Calculated properties

[optB88-vdW] In2AlN2Sb (P3m1, No. 156) (remark: doubtful): DOS within ~0.4 eV of EF = 0.169 states/eV per atom
[GGA-PBEsol] Al2NP (R3m, No. 160), -4.5% equibiaxial strain in (0001), other strain components zero: energy relative to the unstrained structure = 47.90 meV per atom, ⟨σ∥⟩ (tension positive) = -11.81 GPa
[MACE-MPA-0 (machine-learned potential)] Sr2Pt3Ge (R-3m, No. 166): Hill shear modulus = 35.65 GPa, Hill Young's modulus EH = 94.92 GPa, stiffness matrix element C11 = 159.5 GPa, stiffness matrix element C12 = 59.11 GPa, stiffness matrix element C13 = 62.50 GPa, stiffness matrix element C33 = 156.7 GPa
[HSE06] Ba3Sc2O7 (I4/mmm, No. 139): DOS within ~0.4 eV of EF = 0.710 states/eV per atom
[GGA-PBEsol] CaNb2O6 (C2/m, No. 12): heat of formation = -3.0 eV/atom [experiment: CaNb2O6 (Pbcn): formation enthalpy = -2675.2 kJ/mol (298 K)]
[HSE06] ordered PbS0.6Se0.4 (R-3m, No. 166), -4.5% strain applied along the [0001] axis: calculated direct band gap = 0.715 eV, energy relative to the unstrained structure = 9.299 meV per atom, axial stress under uniaxial loading (tensile positive) = -2.272 GPa
[HSE06] V5Ir (Cmmm, No. 65): DOS within ~0.2 eV of EF = 0.482 states/eV per atom
[MACE-MPA-0+D3(BJ) (machine-learned potential)] CuAgS4O10 (P-1, No. 2): atomic volume = 15 Å3/atom